When a surface Hf atom (bonded to 5 O, and to C of the adsorbate; 1.8 Å below the adsorbate-free surface's top heavy atom) beside intact adsorbed CF2 on hydroxylated monoclinic HfO2(-111), with 2.3 terminal OH and 2.3 bridging OH per nm² (coverage 0.76 per nm²) is calculated with PBEsol ΔSCF on r²SCAN+rVV10 geometries (remark: its lab check passed, but had no case like this; its calibration, in a metal, may not carry over; at best metastable, as a reacted form is lower; a bond of the surface opens; less sure for a transition metal in a compound), the core-level Hf 4f7/2 binding energy (from the vacuum level of the adsorbate-free surface, calibrated to one measured line) is 20.94 eV.